Relaxed structures from a DFT study of the ligand transfer F* + AlCl(CH3)2 → Cl* + AlF(CH3)2, which hands Cl to a top Al atom (originally bonded to 2 O and 2 F; already with 1 Cl in place of as many F) on fluorinated α-Al2O3(0001), with 10.2 F per nm²

They can include metastable forms and reference structures, such as a clean host or a free molecule. Learned potentials proposed many of the starting structures, and made any amorphous part.

A slab (Al57C2Cl2F27H6O70), relaxed in r2SCAN+rVV10 with the first 42 atoms held:
164
Lattice="12.5758 0 0 -6.2879 10.891 0 0 0 27.5" pbc="T T F"
F 8.126 1.446 6.001
F 3.639 3.002 6.001
F -0.848 4.56 6
F 7.23 6.113 6.001
F 2.74 7.672 6
F -1.755 9.225 6
F 6.331 10.783 6
Al 0.031 0.167 7.603
Al 8.114 1.724 7.604
Al 3.624 3.28 7.603
Al -0.867 4.836 7.604
Al 7.217 6.391 7.604
Al 2.726 7.947 7.604
Al -1.766 9.503 7.603
F 8.436 0.029 8.319
F 3.944 1.584 8.319
F -0.547 3.14 8.318
F 7.538 4.697 8.318
F 3.046 6.253 8.318
F -1.445 7.808 8.318
F 6.639 9.364 8.318
O 11.106 0.622 8.385
O 1.325 1.072 8.357
O 6.614 2.178 8.385
O 9.409 2.628 8.357
O 2.123 3.734 8.385
O 4.918 4.184 8.357
O -2.368 5.29 8.385
O 0.427 5.74 8.357
O 5.716 6.846 8.385
O -4.065 7.295 8.357
O 1.225 8.402 8.385
O 4.02 8.852 8.357
O -3.267 9.957 8.384
O -0.472 10.407 8.357
Al 5.508 1.033 9.221
Al 1.017 2.589 9.221
Al 9.102 4.145 9.221
Al 4.61 5.701 9.221
Al 0.118 7.257 9.221
Al -4.372 8.813 9.221
Al 3.712 10.369 9.221
Al 2.663 0.47 9.541
Al 10.746 2.025 9.543
Al 6.256 3.581 9.542
Al 1.765 5.139 9.542
Al -2.726 6.694 9.542
Al 5.356 8.249 9.544
Al 0.866 9.805 9.543
O 4.287 0.112 10.463
O 6.814 0.528 10.485
O 9.61 0.9 10.47
O -0.203 1.665 10.469
O 2.321 2.082 10.488
O 5.119 2.457 10.467
O 7.883 3.222 10.469
O 10.406 3.638 10.488
O 0.628 4.011 10.466
O 3.391 4.778 10.468
O 5.916 5.194 10.488
O 8.713 5.568 10.467
O -1.1 6.332 10.466
O 1.425 6.747 10.487
O 4.219 7.123 10.47
O 6.983 7.89 10.469
O -3.069 8.307 10.485
O -0.27 8.679 10.464
O 2.493 9.446 10.468
O 5.017 9.86 10.489
O -4.763 10.236 10.468
Al 0.014 0.008 11.295
Al 8.097 1.563 11.297
Al 3.608 3.122 11.294
Al -0.882 4.678 11.291
Al 7.202 6.234 11.294
Al 2.706 7.791 11.299
Al -1.78 9.347 11.295
Al 5.377 1.03 11.817
Al 0.886 2.586 11.819
Al 8.97 4.141 11.819
Al 4.477 5.699 11.82
Al -0.013 7.256 11.824
Al -4.501 8.811 11.821
Al 3.572 10.364 11.826
O 11.152 0.513 12.633
O 3.865 1.697 12.649
O 6.662 2.071 12.627
O -0.63 3.251 12.645
O 2.174 3.626 12.627
O -2.322 5.185 12.63
O 5.764 6.737 12.63
O -1.532 7.919 12.63
O 1.283 8.289 12.62
O -3.219 9.85 12.632
O -0.698 10.274 12.633
O 8.348 0.133 12.662
O 1.103 0.929 12.654
O 9.188 2.484 12.651
O 4.697 4.043 12.65
O 7.461 4.807 12.652
O 0.204 5.599 12.652
O 2.968 6.36 12.66
O 8.289 7.153 12.651
O 3.8 8.708 12.653
O 6.562 9.475 12.654
Al 2.736 0.566 13.576
Al 10.814 2.127 13.575
Al 6.324 3.679 13.576
Al 1.83 5.237 13.582
Al -2.651 6.805 13.574
Al 5.423 8.35 13.578
Al 0.906 9.885 13.606
Al 12.462 0.006 13.89
Al 7.964 1.553 13.889
Al 3.479 3.115 13.886
Al -1.018 4.68 13.882
Al 7.073 6.23 13.886
Al 2.568 7.788 13.895
Al -1.89 9.337 13.892
O 6.855 0.428 14.744
O 2.372 1.974 14.735
O 10.459 3.535 14.735
O 5.967 5.087 14.735
O -3.017 8.203 14.73
F -0.319 8.813 14.701
O 5.069 9.757 14.739
F 9.534 1.016 14.813
O -0.423 1.522 14.766
F 5.045 2.565 14.798
O 7.663 3.074 14.76
F 0.565 4.106 14.759
O 3.172 4.626 14.767
F 8.633 5.68 14.812
O -1.323 6.201 14.763
O 1.479 6.646 14.755
F 4.146 7.235 14.809
O 6.763 7.743 14.763
O 2.28 9.303 14.767
F -4.841 10.345 14.82
O -2.217 10.857 14.76
Al 5.356 0.868 15.532
Al 0.872 2.435 15.505
Al 8.953 3.986 15.503
Al 4.465 5.542 15.503
Al -4.516 8.649 15.508
Al 3.567 10.213 15.511
Al 0.007 6.895 15.682
F 0.169 5.551 16.874
F 0.851 2.713 17.116
F 8.946 4.248 17.114
F 4.451 5.808 17.114
F -4.515 8.859 17.126
F 3.55 10.461 17.124
Cl -0.133 8.211 17.448
Cl 5.319 1.189 17.575
Al 0.105 6.077 18.619
H -2.451 5.919 18.694
H 2.645 6.415 18.698
C -1.625 5.691 19.371
C 1.873 6.052 19.38
H -1.716 4.633 19.632
H 2.156 5.035 19.666
H -1.787 6.261 20.29
H 1.922 6.662 20.286

A slab (Al57C2Cl2F27H6O70), relaxed in r2SCAN+rVV10 with the first 42 atoms held:
164
Lattice="12.5758 0 0 -6.2879 10.891 0 0 0 27.5" pbc="T T F"
F 8.126 1.446 6.001
F 3.639 3.002 6.001
F -0.848 4.56 6
F 7.23 6.113 6.001
F 2.74 7.672 6
F -1.755 9.225 6
F 6.331 10.783 6
Al 0.031 0.167 7.603
Al 8.114 1.724 7.604
Al 3.624 3.28 7.603
Al -0.867 4.836 7.604
Al 7.217 6.391 7.604
Al 2.726 7.947 7.604
Al -1.766 9.503 7.603
F 8.436 0.029 8.319
F 3.944 1.584 8.319
F -0.547 3.14 8.318
F 7.538 4.697 8.318
F 3.046 6.253 8.318
F -1.445 7.808 8.318
F 6.639 9.364 8.318
O 11.106 0.622 8.385
O 1.325 1.072 8.357
O 6.614 2.178 8.385
O 9.409 2.628 8.357
O 2.123 3.734 8.385
O 4.918 4.184 8.357
O -2.368 5.29 8.385
O 0.427 5.74 8.357
O 5.716 6.846 8.385
O -4.065 7.295 8.357
O 1.225 8.402 8.385
O 4.02 8.852 8.357
O -3.267 9.957 8.384
O -0.472 10.407 8.357
Al 5.508 1.033 9.221
Al 1.017 2.589 9.221
Al 9.102 4.145 9.221
Al 4.61 5.701 9.221
Al 0.118 7.257 9.221
Al -4.372 8.813 9.221
Al 3.712 10.369 9.221
Al 2.663 0.47 9.541
Al 10.746 2.025 9.543
Al 6.256 3.581 9.543
Al 1.765 5.139 9.542
Al -2.726 6.694 9.542
Al 5.356 8.249 9.544
Al 0.866 9.805 9.543
O 4.287 0.112 10.463
O 6.814 0.528 10.485
O 9.61 0.9 10.47
O -0.203 1.665 10.469
O 2.321 2.082 10.488
O 5.119 2.457 10.467
O 7.883 3.222 10.469
O 10.406 3.638 10.488
O 0.629 4.011 10.466
O 3.391 4.778 10.468
O 5.916 5.194 10.489
O 8.712 5.568 10.467
O -1.1 6.332 10.466
O 1.425 6.747 10.487
O 4.219 7.123 10.47
O 6.983 7.89 10.469
O -3.069 8.307 10.486
O -0.269 8.679 10.464
O 2.493 9.446 10.468
O 5.017 9.86 10.489
O -4.763 10.236 10.467
Al 0.014 0.008 11.294
Al 8.098 1.563 11.297
Al 3.607 3.122 11.294
Al -0.882 4.678 11.291
Al 7.202 6.234 11.294
Al 2.706 7.79 11.3
Al -1.78 9.347 11.294
Al 5.377 1.031 11.817
Al 0.885 2.586 11.819
Al 8.97 4.141 11.819
Al 4.477 5.699 11.821
Al -0.013 7.256 11.824
Al -4.501 8.811 11.821
Al 3.572 10.364 11.826
O 11.152 0.513 12.632
O 3.865 1.697 12.649
O 6.662 2.072 12.628
O -0.63 3.251 12.644
O 2.173 3.626 12.627
O -2.322 5.185 12.63
O 5.764 6.737 12.631
O -1.532 7.92 12.63
O 1.283 8.289 12.62
O -3.218 9.85 12.632
O -0.697 10.274 12.633
O 8.348 0.133 12.661
O 1.103 0.93 12.653
O 9.187 2.484 12.651
O 4.697 4.043 12.651
O 7.46 4.807 12.654
O 0.204 5.599 12.652
O 2.968 6.36 12.66
O 8.289 7.153 12.651
O 3.8 8.708 12.653
O 6.563 9.475 12.654
Al 2.736 0.565 13.576
Al 10.814 2.127 13.575
Al 6.323 3.679 13.577
Al 1.83 5.237 13.583
Al -2.651 6.805 13.573
Al 5.423 8.35 13.578
Al 0.907 9.885 13.605
Al 12.462 0.007 13.888
Al 7.964 1.554 13.888
Al 3.478 3.115 13.886
Al -1.018 4.681 13.882
Al 7.073 6.229 13.888
Al 2.568 7.788 13.895
Al -1.889 9.337 13.892
O 6.856 0.427 14.743
O 2.372 1.973 14.736
O 10.46 3.534 14.733
O 5.965 5.087 14.737
O -3.017 8.203 14.73
F -0.319 8.812 14.702
O 5.07 9.757 14.738
F 9.535 1.016 14.812
O -0.423 1.522 14.765
F 5.045 2.565 14.799
O 7.663 3.075 14.761
F 0.564 4.106 14.759
O 3.171 4.626 14.767
F 8.632 5.678 14.816
O -1.324 6.202 14.761
O 1.478 6.646 14.756
F 4.146 7.235 14.81
O 6.764 7.744 14.764
O 2.28 9.304 14.767
F -4.84 10.347 14.818
O -2.216 10.857 14.761
Al 5.357 0.866 15.533
Al 0.871 2.435 15.505
Al 8.955 3.984 15.504
Al 4.462 5.542 15.504
Al -4.515 8.652 15.507
Al 3.569 10.213 15.509
Al 0.004 6.899 15.681
F 0.154 5.553 16.873
F 0.847 2.711 17.116
F 8.96 4.235 17.117
F 4.433 5.808 17.115
F -4.51 8.875 17.123
F 3.554 10.463 17.122
Cl -0.145 8.213 17.449
Cl 5.326 1.185 17.576
Al 0.071 6.078 18.618
H -2.488 6.058 18.711
H 2.617 6.323 18.681
C -1.673 5.708 19.348
C 1.833 6.052 19.391
H -1.825 4.635 19.49
H 2.077 5.055 19.769
H 1.906 6.741 20.236
H -1.796 6.181 20.326

A slab (Al57C2Cl2F27H6O70), relaxed in r2SCAN+rVV10 with the first 42 atoms held:
164
Lattice="12.5758 0 0 -6.2879 10.891 0 0 0 27.5" pbc="T T F"
F 8.126 1.446 6.001
F 3.639 3.002 6.001
F -0.848 4.56 6
F 7.23 6.113 6.001
F 2.74 7.672 6
F -1.755 9.225 6
F 6.331 10.783 6
Al 0.031 0.167 7.603
Al 8.114 1.724 7.604
Al 3.624 3.28 7.603
Al -0.867 4.836 7.604
Al 7.217 6.391 7.604
Al 2.726 7.947 7.604
Al -1.766 9.503 7.603
F 8.436 0.029 8.319
F 3.944 1.584 8.319
F -0.547 3.14 8.318
F 7.538 4.697 8.318
F 3.046 6.253 8.318
F -1.445 7.808 8.318
F 6.639 9.364 8.318
O 11.106 0.622 8.385
O 1.325 1.072 8.357
O 6.614 2.178 8.385
O 9.409 2.628 8.357
O 2.123 3.734 8.385
O 4.918 4.184 8.357
O -2.368 5.29 8.385
O 0.427 5.74 8.357
O 5.716 6.846 8.385
O -4.065 7.295 8.357
O 1.225 8.402 8.385
O 4.02 8.852 8.357
O -3.267 9.957 8.384
O -0.472 10.407 8.357
Al 5.508 1.033 9.221
Al 1.017 2.589 9.221
Al 9.102 4.145 9.221
Al 4.61 5.701 9.221
Al 0.118 7.257 9.221
Al -4.372 8.813 9.221
Al 3.712 10.369 9.221
Al 2.661 0.47 9.543
Al 10.747 2.026 9.542
Al 6.256 3.581 9.541
Al 1.763 5.137 9.543
Al -2.726 6.693 9.542
Al 5.357 8.25 9.542
Al 0.867 9.806 9.543
O 4.288 0.109 10.468
O 6.811 0.527 10.483
O 9.612 0.899 10.463
O -0.202 1.667 10.467
O 2.321 2.081 10.487
O 5.117 2.456 10.465
O 7.88 3.226 10.46
O 10.408 3.641 10.484
O 0.627 4.012 10.469
O 3.39 4.778 10.468
O 5.914 5.194 10.488
O 8.713 5.57 10.467
O -1.1 6.334 10.47
O 1.423 6.75 10.491
O 4.222 7.124 10.469
O 6.985 7.889 10.47
O -3.067 8.305 10.489
O -0.269 8.679 10.469
O 2.494 9.442 10.469
O 5.018 9.857 10.488
O -4.764 10.234 10.47
Al 0.01 0.011 11.299
Al 8.1 1.569 11.29
Al 3.606 3.121 11.291
Al -0.884 4.676 11.298
Al 7.201 6.233 11.295
Al 2.712 7.789 11.297
Al -1.78 9.346 11.294
Al 5.378 1.03 11.819
Al 0.876 2.584 11.825
Al 8.971 4.144 11.815
Al 4.479 5.698 11.82
Al -0.011 7.254 11.821
Al -4.506 8.81 11.822
Al 3.579 10.367 11.826
O 8.345 0.138 12.627
O 11.164 0.508 12.619
O 3.864 1.694 12.649
O 6.661 2.07 12.625
O 9.182 2.497 12.627
O 2.167 3.625 12.628
O 4.694 4.04 12.647
O 7.46 4.809 12.648
O -2.321 5.185 12.631
O 5.766 6.738 12.63
O 1.274 8.297 12.637
O -3.219 9.848 12.631
O -0.694 10.265 12.649
O 1.104 0.928 12.652
O -0.634 3.245 12.66
O 0.205 5.597 12.653
O 2.967 6.365 12.65
O 8.291 7.153 12.655
O -1.522 7.919 12.653
O 3.8 8.71 12.661
O 6.561 9.471 12.662
Al 2.727 0.57 13.575
Al 10.786 2.106 13.602
Al 6.326 3.675 13.57
Al 1.831 5.24 13.576
Al -2.656 6.793 13.579
Al 5.427 8.348 13.586
Al 0.941 9.916 13.577
Al 12.449 0.008 13.895
Al 7.985 1.558 13.883
Al 3.475 3.114 13.883
Al -1.017 4.667 13.891
Al 7.072 6.225 13.887
Al 2.58 7.794 13.894
Al -1.909 9.343 13.887
O 6.861 0.425 14.731
F 9.556 1.038 14.674
O 2.372 1.975 14.735
O 10.451 3.538 14.742
O 5.966 5.081 14.726
O 1.476 6.648 14.738
O -3.016 8.201 14.738
O -0.418 1.522 14.768
F 5.04 2.564 14.803
O 7.658 3.073 14.755
F 0.55 4.126 14.815
O 3.165 4.628 14.756
F 8.633 5.675 14.82
O -1.317 6.189 14.765
F 4.152 7.209 14.797
O 6.765 7.737 14.768
F -0.345 8.795 14.806
O 2.281 9.32 14.773
O 5.071 9.757 14.761
F -4.837 10.347 14.81
O -2.217 10.858 14.759
Al 5.363 0.871 15.521
Al 0.872 2.431 15.51
Al 8.946 3.974 15.514
Al 4.466 5.515 15.51
Al -0.027 7.103 15.511
Al -4.52 8.655 15.508
Al 3.604 10.041 15.685
F 9.877 0.4 16.932
F 0.855 2.676 17.124
F 8.924 4.186 17.132
F 4.475 5.65 17.134
F -0.037 7.39 17.117
F -4.549 8.924 17.118
Cl 3.74 8.615 17.448
Cl 5.352 1.139 17.57
H 6.427 10.547 18.288
Al 3.896 10.627 18.649
C 12.041 0.076 19.041
H -0.328 1.148 19.101
H 1.403 10.457 19.175
C 2.28 10.879 19.671
H 8.368 1.052 19.834
H 6.049 10.53 19.999
H 2.349 10.414 20.657

A slab (Al56Cl2F26O70), relaxed in r2SCAN+rVV10 with the first 42 atoms held:
154
Lattice="12.5758 0 0 -6.2879 10.891 0 0 0 27.5" pbc="T T F"
F 8.126 1.446 6.001
F 3.639 3.002 6.001
F -0.848 4.56 6
F 7.23 6.113 6.001
F 2.74 7.672 6
F -1.755 9.225 6
F 6.331 10.783 6
Al 0.031 0.167 7.603
Al 8.114 1.724 7.604
Al 3.624 3.28 7.603
Al -0.867 4.836 7.604
Al 7.217 6.391 7.604
Al 2.726 7.947 7.604
Al -1.766 9.503 7.603
F 8.436 0.029 8.319
F 3.944 1.584 8.319
F -0.547 3.14 8.318
F 7.538 4.697 8.318
F 3.046 6.253 8.318
F -1.445 7.808 8.318
F 6.639 9.364 8.318
O 11.106 0.622 8.385
O 1.325 1.072 8.357
O 6.614 2.178 8.385
O 9.409 2.628 8.357
O 2.123 3.734 8.385
O 4.918 4.184 8.357
O -2.368 5.29 8.385
O 0.427 5.74 8.357
O 5.716 6.846 8.385
O -4.065 7.295 8.357
O 1.225 8.402 8.385
O 4.02 8.852 8.357
O -3.267 9.957 8.384
O -0.472 10.407 8.357
Al 5.508 1.033 9.221
Al 1.017 2.589 9.221
Al 9.102 4.145 9.221
Al 4.61 5.701 9.221
Al 0.118 7.257 9.221
Al -4.372 8.813 9.221
Al 3.712 10.369 9.221
Al 2.662 0.47 9.545
Al 10.747 2.024 9.54
Al 6.252 3.579 9.548
Al 1.765 5.136 9.544
Al -2.726 6.694 9.538
Al 5.357 8.25 9.54
Al 0.866 9.806 9.543
O 4.285 0.116 10.475
O 6.81 0.529 10.492
O 9.609 0.899 10.463
O -0.202 1.666 10.464
O 2.326 2.079 10.499
O 5.114 2.456 10.482
O 7.879 3.22 10.469
O 10.406 3.636 10.484
O 0.629 4.009 10.466
O 3.394 4.774 10.477
O 5.913 5.191 10.49
O 8.714 5.567 10.46
O -1.1 6.332 10.464
O 1.424 6.748 10.484
O 4.22 7.123 10.462
O 6.984 7.891 10.461
O -3.067 8.306 10.483
O -0.273 8.679 10.464
O 2.491 9.446 10.465
O 5.016 9.861 10.484
O -4.764 10.235 10.464
Al 0.013 0.01 11.293
Al 8.102 1.564 11.299
Al 3.606 3.123 11.321
Al -0.882 4.674 11.291
Al 7.204 6.237 11.283
Al 2.711 7.79 11.29
Al -1.783 9.347 11.288
Al 5.371 1.03 11.843
Al 0.885 2.579 11.824
Al 8.974 4.139 11.812
Al 4.48 5.699 11.823
Al -0.017 7.252 11.815
Al -4.51 8.814 11.816
Al 3.576 10.367 11.817
O 8.349 0.142 12.646
O 11.146 0.515 12.621
O 1.097 0.923 12.646
O 9.182 2.483 12.639
O -0.628 3.247 12.648
O 2.17 3.625 12.63
O 7.468 4.823 12.631
O -2.319 5.177 12.621
O 0.202 5.594 12.64
O 2.966 6.369 12.64
O 5.764 6.75 12.615
O 8.289 7.158 12.638
O -1.53 7.908 12.643
O 1.27 8.292 12.618
O 3.793 8.712 12.641
O 6.553 9.476 12.645
O -3.224 9.849 12.623
O -0.699 10.254 12.646
O 3.883 1.701 12.72
O 6.646 2.077 12.654
O 4.7 4.036 12.681
Al 2.726 0.557 13.613
Al 10.797 2.124 13.57
Al 6.352 3.717 13.56
Al 1.823 5.251 13.562
Al -2.664 6.778 13.575
Al 5.415 8.356 13.576
Al 0.935 9.894 13.563
Al 12.45 0.008 13.883
Al 7.937 1.554 13.907
Al 3.436 3.116 13.939
Al -1.013 4.668 13.885
Al 7.079 6.261 13.872
Al 2.576 7.784 13.884
Al -1.929 9.311 13.87
O 6.859 0.381 14.734
O 2.297 1.965 14.724
O 7.685 3.101 14.733
O 10.455 3.532 14.729
O 3.14 4.674 14.742
O 5.974 5.129 14.706
O 1.456 6.652 14.717
O -3.032 8.177 14.724
O 5.052 9.76 14.728
F 9.513 1.013 14.801
O -0.458 1.513 14.761
F 0.534 4.122 14.809
F 8.641 5.689 14.788
O -1.324 6.181 14.754
F 4.144 7.243 14.792
O 6.762 7.763 14.755
F -0.359 8.772 14.804
O 2.272 9.294 14.753
F -4.848 10.346 14.8
O -2.237 10.795 14.78
Al 0.817 2.428 15.524
Al 8.963 3.999 15.508
Al 4.463 5.545 15.497
Al -0.036 7.083 15.522
Al -4.517 8.654 15.517
Al 3.553 10.211 15.513
Al 5.413 0.474 15.736
Cl 4.982 2.66 15.713
F 0.815 2.691 17.13
F 8.917 4.266 17.112
F 4.458 5.81 17.103
F -0.037 7.28 17.136
F -4.531 8.925 17.121
F 3.537 10.488 17.116
Cl -0.707 10.664 17.669

A slab (Al57C2Cl2F27H6O70), relaxed in r2SCAN+rVV10 with the first 42 atoms held:
164
Lattice="12.5758 0 0 -6.2879 10.891 0 0 0 27.5" pbc="T T F"
F 8.126 1.446 6.001
F 3.639 3.002 6.001
F -0.848 4.56 6
F 7.23 6.113 6.001
F 2.74 7.672 6
F -1.755 9.225 6
F 6.331 10.783 6
Al 0.031 0.167 7.603
Al 8.114 1.724 7.604
Al 3.624 3.28 7.603
Al -0.867 4.836 7.604
Al 7.217 6.391 7.604
Al 2.726 7.947 7.604
Al -1.766 9.503 7.603
F 8.436 0.029 8.319
F 3.944 1.584 8.319
F -0.547 3.14 8.318
F 7.538 4.697 8.318
F 3.046 6.253 8.318
F -1.445 7.808 8.318
F 6.639 9.364 8.318
O 11.106 0.622 8.385
O 1.325 1.072 8.357
O 6.614 2.178 8.385
O 9.409 2.628 8.357
O 2.123 3.734 8.385
O 4.918 4.184 8.357
O -2.368 5.29 8.385
O 0.427 5.74 8.357
O 5.716 6.846 8.385
O -4.065 7.295 8.357
O 1.225 8.402 8.385
O 4.02 8.852 8.357
O -3.267 9.957 8.384
O -0.472 10.407 8.357
Al 5.508 1.033 9.221
Al 1.017 2.589 9.221
Al 9.102 4.145 9.221
Al 4.61 5.701 9.221
Al 0.118 7.257 9.221
Al -4.372 8.813 9.221
Al 3.712 10.369 9.221
Al 2.663 0.47 9.542
Al 10.746 2.025 9.544
Al 6.256 3.581 9.542
Al 1.765 5.138 9.542
Al -2.726 6.694 9.543
Al 5.356 8.249 9.544
Al 0.866 9.805 9.544
O 4.287 0.112 10.462
O 6.815 0.528 10.484
O 9.61 0.9 10.47
O -0.203 1.665 10.468
O 2.321 2.082 10.487
O 5.119 2.457 10.467
O 7.883 3.222 10.469
O 10.406 3.638 10.487
O 0.628 4.011 10.466
O 3.392 4.778 10.468
O 5.916 5.194 10.489
O 8.712 5.568 10.468
O -1.1 6.331 10.465
O 1.425 6.747 10.487
O 4.219 7.123 10.47
O 6.983 7.889 10.469
O -3.069 8.307 10.485
O -0.27 8.678 10.463
O 2.494 9.446 10.468
O 5.017 9.86 10.488
O -4.763 10.236 10.467
Al 0.013 0.008 11.294
Al 8.098 1.563 11.298
Al 3.608 3.122 11.294
Al -0.882 4.678 11.291
Al 7.202 6.234 11.295
Al 2.706 7.79 11.299
Al -1.78 9.347 11.295
Al 5.377 1.031 11.817
Al 0.885 2.586 11.819
Al 8.97 4.141 11.82
Al 4.477 5.699 11.821
Al -0.013 7.256 11.824
Al -4.501 8.81 11.821
Al 3.572 10.364 11.826
O 11.152 0.514 12.632
O 3.865 1.696 12.648
O 6.662 2.072 12.628
O -0.63 3.251 12.644
O 2.173 3.625 12.626
O -2.322 5.185 12.63
O 5.764 6.737 12.632
O -1.532 7.919 12.63
O 1.283 8.289 12.619
O -3.218 9.849 12.631
O -0.697 10.274 12.633
O 8.348 0.133 12.661
O 1.102 0.93 12.652
O 9.187 2.484 12.651
O 4.697 4.042 12.651
O 7.46 4.807 12.654
O 0.204 5.599 12.652
O 2.968 6.36 12.659
O 8.289 7.153 12.652
O 3.8 8.708 12.653
O 6.562 9.475 12.654
Al 2.736 0.565 13.575
Al 10.814 2.127 13.574
Al 6.323 3.68 13.578
Al 1.83 5.236 13.581
Al -2.651 6.805 13.575
Al 5.423 8.35 13.579
Al 0.907 9.885 13.605
Al 12.461 0.007 13.889
Al 7.964 1.553 13.889
Al 3.478 3.113 13.885
Al -1.018 4.681 13.882
Al 7.073 6.231 13.889
Al 2.568 7.787 13.894
Al -1.889 9.336 13.892
O 6.855 0.427 14.743
O 2.372 1.972 14.735
O 10.46 3.534 14.733
O 5.965 5.088 14.738
O -3.017 8.203 14.731
F -0.319 8.811 14.702
O 5.069 9.757 14.739
F 9.534 1.015 14.813
O -0.423 1.522 14.765
F 5.045 2.565 14.798
O 7.664 3.075 14.761
F 0.565 4.106 14.759
O 3.17 4.625 14.765
F 8.633 5.678 14.816
O -1.323 6.201 14.763
O 1.479 6.645 14.754
F 4.146 7.235 14.808
O 6.765 7.745 14.766
O 2.28 9.303 14.766
F -4.841 10.349 14.813
O -2.216 10.857 14.759
Al 5.357 0.867 15.532
Al 0.872 2.434 15.506
Al 8.956 3.984 15.504
Al 4.46 5.541 15.503
Al -4.515 8.657 15.506
Al 3.566 10.212 15.511
Al 0.008 6.897 15.682
F 0.165 5.552 16.874
F 0.853 2.71 17.117
F 8.964 4.235 17.117
F 4.419 5.807 17.114
F -4.509 8.903 17.119
F 3.546 10.457 17.124
Cl -0.119 8.214 17.448
Cl 5.322 1.185 17.575
Al 0.095 6.078 18.619
H -2.463 5.997 18.702
H 2.636 6.404 18.72
C -1.642 5.697 19.357
C 1.858 6.035 19.392
H -1.765 4.626 19.543
H 2.133 5.012 19.664
H -1.783 6.206 20.314
H 1.904 6.631 20.307

A slab (Al57C2Cl2F27H6O70), relaxed in r2SCAN+rVV10 with the first 42 atoms held:
164
Lattice="12.5758 0 0 -6.2879 10.891 0 0 0 27.5" pbc="T T F"
F 8.126 1.446 6.001
F 3.639 3.002 6.001
F -0.848 4.56 6
F 7.23 6.113 6.001
F 2.74 7.672 6
F -1.755 9.225 6
F 6.331 10.783 6
Al 0.031 0.167 7.603
Al 8.114 1.724 7.604
Al 3.624 3.28 7.603
Al -0.867 4.836 7.604
Al 7.217 6.391 7.604
Al 2.726 7.947 7.604
Al -1.766 9.503 7.603
F 8.436 0.029 8.319
F 3.944 1.584 8.319
F -0.547 3.14 8.318
F 7.538 4.697 8.318
F 3.046 6.253 8.318
F -1.445 7.808 8.318
F 6.639 9.364 8.318
O 11.106 0.622 8.385
O 1.325 1.072 8.357
O 6.614 2.178 8.385
O 9.409 2.628 8.357
O 2.123 3.734 8.385
O 4.918 4.184 8.357
O -2.368 5.29 8.385
O 0.427 5.74 8.357
O 5.716 6.846 8.385
O -4.065 7.295 8.357
O 1.225 8.402 8.385
O 4.02 8.852 8.357
O -3.267 9.957 8.384
O -0.472 10.407 8.357
Al 5.508 1.033 9.221
Al 1.017 2.589 9.221
Al 9.102 4.145 9.221
Al 4.61 5.701 9.221
Al 0.118 7.257 9.221
Al -4.372 8.813 9.221
Al 3.712 10.369 9.221
Al 2.663 0.469 9.541
Al 10.746 2.025 9.544
Al 6.256 3.581 9.543
Al 1.765 5.139 9.542
Al -2.726 6.694 9.542
Al 5.356 8.249 9.545
Al 0.866 9.805 9.543
O 4.287 0.112 10.463
O 6.814 0.528 10.484
O 9.61 0.9 10.47
O -0.203 1.665 10.469
O 2.321 2.082 10.488
O 5.119 2.457 10.467
O 7.883 3.221 10.469
O 10.406 3.638 10.488
O 0.628 4.011 10.466
O 3.391 4.778 10.468
O 5.916 5.194 10.488
O 8.713 5.568 10.467
O -1.1 6.332 10.466
O 1.425 6.747 10.487
O 4.219 7.123 10.47
O 6.983 7.889 10.469
O -3.069 8.307 10.485
O -0.27 8.678 10.464
O 2.493 9.446 10.468
O 5.017 9.861 10.489
O -4.763 10.236 10.467
Al 0.013 0.008 11.295
Al 8.097 1.563 11.298
Al 3.608 3.122 11.294
Al -0.882 4.678 11.292
Al 7.202 6.234 11.294
Al 2.705 7.79 11.3
Al -1.78 9.347 11.295
Al 5.376 1.03 11.817
Al 0.885 2.586 11.819
Al 8.97 4.141 11.819
Al 4.476 5.699 11.821
Al -0.013 7.256 11.824
Al -4.501 8.811 11.821
Al 3.571 10.364 11.826
O 11.152 0.513 12.633
O 3.865 1.696 12.649
O 6.662 2.071 12.627
O -0.63 3.251 12.645
O 2.173 3.626 12.627
O -2.322 5.185 12.63
O 5.764 6.737 12.631
O -1.533 7.919 12.63
O 1.282 8.289 12.62
O -3.219 9.85 12.632
O -0.698 10.274 12.633
O 8.348 0.133 12.661
O 1.103 0.93 12.653
O 9.188 2.484 12.651
O 4.697 4.042 12.65
O 7.461 4.807 12.652
O 0.204 5.599 12.652
O 2.968 6.36 12.659
O 8.289 7.153 12.651
O 3.8 8.708 12.653
O 6.562 9.475 12.654
Al 2.736 0.566 13.575
Al 10.814 2.127 13.575
Al 6.324 3.679 13.576
Al 1.83 5.236 13.582
Al -2.651 6.805 13.575
Al 5.422 8.35 13.578
Al 0.906 9.884 13.606
Al 12.462 0.006 13.89
Al 7.964 1.553 13.888
Al 3.479 3.115 13.886
Al -1.018 4.681 13.883
Al 7.073 6.23 13.887
Al 2.568 7.787 13.895
Al -1.89 9.337 13.892
O 6.855 0.427 14.744
O 2.372 1.973 14.735
O 10.459 3.535 14.735
O 5.966 5.087 14.735
O -3.017 8.203 14.731
F -0.32 8.812 14.701
O 5.069 9.757 14.739
F 9.534 1.016 14.813
O -0.423 1.522 14.766
F 5.045 2.565 14.798
O 7.663 3.074 14.76
F 0.565 4.106 14.76
O 3.172 4.626 14.767
F 8.633 5.679 14.813
O -1.323 6.202 14.763
O 1.479 6.645 14.755
F 4.146 7.235 14.809
O 6.763 7.743 14.763
O 2.28 9.303 14.767
F -4.842 10.345 14.82
O -2.217 10.857 14.76
Al 5.356 0.867 15.532
Al 0.871 2.434 15.506
Al 8.953 3.985 15.503
Al 4.464 5.541 15.503
Al -4.516 8.65 15.508
Al 3.566 10.213 15.511
Al 0.007 6.897 15.682
F 0.159 5.553 16.876
F 0.852 2.712 17.117
F 8.947 4.243 17.115
F 4.445 5.805 17.115
F -4.514 8.865 17.125
F 3.548 10.462 17.124
Cl -0.114 8.217 17.446
Cl 5.319 1.189 17.575
Al 0.086 6.083 18.62
H -2.475 6.008 18.692
H 2.637 6.305 18.7
C -1.657 5.713 19.352
C 1.844 6.038 19.401
H -1.782 4.645 19.548
H 2.075 5.038 19.778
H -1.8 6.232 20.304
H 1.916 6.722 20.252
